| Crystal | Symmetry | System | Functional | Remark | Result |
|---|---|---|---|---|---|
| Si$_{3}$Ge$_{5}$ | Pmm2 | (100)-plane biaxial strain: -0.75% | r²SCAN | - | longest distance from Ge to its first shell of neighbours 2.436 Å; strain normal to the (100) plane 0.333 % |
| Ge4Si | Imma | -3% biaxial strain in the (010) plane | GGA-PBEsol | - | longest distance from Ge to its first shell of neighbours 2.432 Å; strain normal to the (010) plane 1.760 % |
| Ni$_{2}$GeSi | Pmn2$_{1}$ | uniaxial [001] strain of +2.4% | GGA-PBE | - | longest distance from Ge to its first shell of neighbours 2.761 Å; mean transverse strain -0.730 % |
| Ge$_{2}$Sb$_{2}$Te$_{5}$ (GST) | Cm | uniaxial [010] strain of +2.4% | GGA-PBEsol | - | longest distance from Ge to its first shell of neighbours 3.228 Å; mean transverse strain -0.101 % |
| Ge$_{3}$Si$_{3}$N$_{8}$ | Pm | (001)-plane biaxial strain: +1.5% | GGA-PBEsol | - | longest distance from Ge to its first shell of neighbours 1.868 Å; strain normal to the (001) plane -1.162 % |
| Ge4SSe2Te | Pm | +1% biaxial strain in the (001) plane | rev-vdW-DF2 | - | longest distance from Ge to its first shell of neighbours 2.626 Å; strain normal to the (001) plane -0.491 % |
| Sn$_{3}$Ge$_{3}$N$_{8}$ | Pm | (001)-plane biaxial strain: -2% | GGA-PBEsol | - | longest distance from Ge to its first shell of neighbours 1.889 Å; strain normal to the (001) plane 1.577 % |
| Ge$_{4}$Se$_{3}$Te | Pm | (001) in-plane biaxial strain of -3%, no out-of-plane cell relaxation | r2SCAN+rVV10 | doubtful: two programs disagree under rev-vdW-DF2 | longest distance from Ge to its first shell of neighbours 2.783 Å |
| Ni$_{4}$GeSi$_{3}$ | Pm | uniaxial [010] strain of +1% | GGA-PBEsol | - | longest distance from Ge to its first shell of neighbours 2.735 Å; mean transverse strain -0.406 % |
| HfGeO$_{4}$ (hafnium germanate) | Cmmm | - | GGA-PBE | - | longest distance from Ge to its first shell of neighbours 1.974 Å |
| orthorhombic magnesium germanium nitride | Pna2$_{1}$ | uniaxial [010] strain of +1% | GGA-PBEsol | - | longest distance from Ge to its first shell of neighbours 1.877 Å; mean transverse strain -0.331 % |
| GeSi$_{11}$ | Pmm2 | uniaxial [010] strain of +3% | GGA-PBEsol | - | longest distance from Ge to its first shell of neighbours 2.430 Å; mean transverse strain -0.677 % |
| SnGe | Imm2 | uniaxial [010] strain of +1% | r²SCAN | - | longest distance from Ge to its first shell of neighbours 2.665 Å; mean transverse strain -0.236 % |
| Ta2W2Ge3Si5 | Pm | +3.6% uniaxial strain along [001] | r²SCAN | - | longest distance from Ge to its first shell of neighbours 2.858 Å; mean transverse strain -0.430 % |
| Sn2Ge3 | Cm | +1.5% biaxial strain in the (001) plane | r²SCAN | - | longest distance from Ge to its first shell of neighbours 2.716 Å; strain normal to the (001) plane -0.963 % |
| Si$_{7}$C$_{4}$Ge$_{3}$ | Imm2 | (001)-plane biaxial strain: +3% | GGA-PBEsol | - | longest distance from Ge to its first shell of neighbours 2.357 Å; strain normal to the (001) plane -2.386 % |
| Ge$_{3}$Si$_{5}$ | Amm2 | (100)-plane biaxial strain: -2% | GGA-PBEsol | - | longest distance from Ge to its first shell of neighbours 2.402 Å; strain normal to the (100) plane 1.135 % |
| GeSi$_{2}$O$_{6}$ | C2 | uniaxial [001] strain of +1% | GGA-PBEsol | - | longest distance from Ge to its first shell of neighbours 1.746 Å; mean transverse strain -0.199 % |
| CoPd$_{3}$GeSi$_{3}$ | Pm | (001)-plane biaxial strain: +1% | GGA-PBEsol | - | longest distance from Ge to its first shell of neighbours 2.551 Å; strain normal to the (001) plane -1.047 % |
| Pd4GeSi3 | Pm | +1% uniaxial strain along [100] | GGA-PBE | - | longest distance from Ge to its first shell of neighbours 2.853 Å; mean transverse strain -0.416 % |
| SiGe | Pmm2 | (001)-plane biaxial strain: +3% | DFT-LDA | - | longest distance from Ge to its first shell of neighbours 2.458 Å; strain normal to the (001) plane -2.557 % |
| GeSi$_{3}$ | Pmn2$_{1}$ | (001)-plane biaxial strain: -0.75% | GGA-PBEsol | - | longest distance from Ge to its first shell of neighbours 2.395 Å; strain normal to the (001) plane 0.590 % |
| GeSi$_{5}$N$_{8}$ | Pm | (001)-plane biaxial strain: -2% | GGA-PBEsol | - | longest distance from Ge to its first shell of neighbours 1.822 Å; strain normal to the (001) plane 1.488 % |
| AuCu$_{3}$Ge$_{4}$ | P2/m | uniaxial [100] strain of -1.5% | GGA-PBEsol | - | longest distance from Ge to its first shell of neighbours 2.654 Å; mean transverse strain 0.438 % |
| Sn$_{2}$GeSiO$_{8}$ | Cmm2 | - | GGA-PBE | - | longest distance from Ge to its first shell of neighbours 1.991 Å |
| HfSnGe2O8 | Cmm2 | - | GGA-PBEsol | - | longest distance from Ge to its first shell of neighbours 1.952 Å |
| Y$_{2}$HfGeO$_{7}$ | Cm | uniaxial [010] strain of -0.8% | GGA-PBEsol | - | longest distance from Ge to its first shell of neighbours 1.797 Å; mean transverse strain 0.242 % |
| SnSi3Ge4 | Cm | +1.5% biaxial strain in the (100) plane | r²SCAN | - | longest distance from Ge to its first shell of neighbours 2.603 Å; strain normal to the (100) plane -0.407 % |
| GeSc$_{2}$SeTe$_{3}$ | Imm2 | uniaxial [001] strain of +0.75% | GGA-PBEsol | - | longest distance from Ge to its first shell of neighbours 3.191 Å; mean transverse strain -0.085 % |
| Zn$_{3}$Al$_{2}$Ge$_{3}$N$_{8}$ | Pm | uniaxial [100] strain of -1.6% | GGA-PBEsol | - | longest distance from Ge to its first shell of neighbours 1.972 Å; mean transverse strain 0.582 % |
| Pt$_{2}$Ge$_{3}$ | Pnma | uniaxial [001] strain of +0.8% | r²SCAN | - | longest distance from Ge to its first shell of neighbours 2.632 Å; mean transverse strain -0.308 % |
| C54 titanium digermanide | - | uniaxial [010] strain of -0.75% | GGA-PBEsol | - | longest distance from Ge to its first shell of neighbours 2.876 Å; mean transverse strain 0.063 % |